Task: estimate the GGA-PBE result for the point defect Se_S in shandite Co3S2Sn2 (1 in 8).
Answer: unit-cell edge length a 5.393 Å, c-axis lattice parameter 13.25 Å, average bond length at the dopant site (3 nearest neighbors) 2.290 Å and ΔV/V (per-atom volumes) 0.855 %

Task: estimate the vdW-DF-cx result for NiO (P42/mmc).
Answer: calculated HOMO-LUMO energy gap ΔEHL 0.000 eV

Task: estimate the GGA-PBEsol result for Ge7Si2Sn (Imm2).
Answer: avg. distance from Sn to its 4 NNs 2.585 Å

Q: What does SevenNet-l3i5 (machine-learned potential) give for rhombohedral LaAlO3 (R-3c)?
A: The maximum zone-centre vibrational frequency of the computational cell is 717.7 cm^-1.

Task: estimate the HSE06@PBE result for the (0 1 0) surface plane of GeN2Sn (Ima2) (3.8 Å film).
Answer: calculated bandgap 1.81 eV

Q: What does GGA-PBE give for the (100) surface of MnFeNi2 (I-4m2) (3.5 Å film) (remark: not the ground state)?
A: The D(E) averaged from about 0.2 eV below to about 0.2 eV above EF is 1.152 states/eV per atom, the spin polarisation in the vicinity of the Fermi level is -69.33 % and the largest on-site spin moment is 4.075 μ_B.

Task: estimate the GGA-PBE result for the (1 0 0) surface plane of matlockite-type BrFSr (4.2 Å film).
Answer: ionization energy 7.29 eV

Task: estimate the HSE06@PBE result for a (11-20)-oriented film of AlO3Y (about 11 Å thick (on the ordered crystal's own axes), with S for the outermost O).
Answer: calculated bandgap 4.56 eV

Task: estimate the r²SCAN result for the (11-20) surface plane of Ca2N (R-3m) (8.9 Å film) (remark: doubtful: it includes the strain energy of another functional's geometry).
Answer: surface energy σ 0.96 J/m2

Task: estimate the LDA result for CdClCs2F3 (Immm).
Answer: CBM effective mass 0.50 m_e

Task: estimate the r2SCAN+rVV10 result for AlCdInO4 (R3m).
Answer: calculated widest DOS gap near the Fermi level EF 1.499 eV and calculated HOMO-LUMO energy gap ΔEHL 1.499 eV

Task: estimate the MACE-MPA-0 (machine-learned potential) result for Mg substituting for Cd in AuCdSn2 (P-3m1) (1 in 9).
Answer: energy of substitution -0.48 eV

Q: What does GGA-PBE give for the (0 1 0) surface plane of Ge2PtTi (Pmc21) (6.5 Å film)?
A: The surface energy σ is 1.23 J/m2.

Task: estimate the LDA result for a neutral Bi vacancy (site 1 of 2) in MgBi2TiO6 (R3) (30-atom cell) (remark: doubtful: the moment doesn't fit the electron count, so bands are partly filled on this k-mesh).
Answer: cell spin magnetic moment 0.726 μ_B and largest on-site spin moment 0.102 μ_B

Task: estimate the PBE0@PBE result for the (0001) surface plane of β-N4Si3 (7.3 Å film).
Answer: conduction band minimum below the vacuum level 2.98 eV
Experimentally, N4Si3 (amorphous) has an electron affinity of 2.1 eV.

Task: estimate the GGA-PBE result for the point defect Zr_Ta× in B2TaZr (R-3m) (28-atom cell).
Answer: mean radial shift ⟨Δr⟩ of the defect's first neighbours (negative if inward) 0.060 Å and maximum host-atom displacement 0.061 Å